{"formula": "monoclinic-phase (001) HfO₂ on top of a-SiO₂", "case": "Hf atom (bonded to 6 O at 1.90 to 2.79 Å; 2.4 Å from the defect's centre; 0.9 Å into the monoclinic HfO2 from the interface) at an O vacancy (charge +2; 2.5 Å into the monoclinic HfO2 from the interface) in a stack", "xc": "r2SCAN ΔSCF on HSE06 geometries", "remark": "atoms' shifts narrowly missed their lab check; one small model of the interface; the frozen core made Hf's shifts 21% too large in test molecules", "ΔBE (Hf 4f, same atom, with defect minus without) [eV]": 0.82}
{"formula": "monoclinic HfO2", "sg": "P21/c", "case": "Sc on Hf's site next to a vacancy of O, charge -1, on the O site with 4 Hf at 2.14 to 2.25 Å, atom: Hf with 6 O at 2.05 to 2.21 Å, 2.1 Å from the defect", "xc": "HSE06 ΔSCF on r2SCAN geometries", "remark": "such values missed their lab check, which had only other elements; the frozen core may make Hf's shifts 10 to 20% too large", "change in hafnium 4f binding energy from its perfect-crystal value [eV]": -0.98}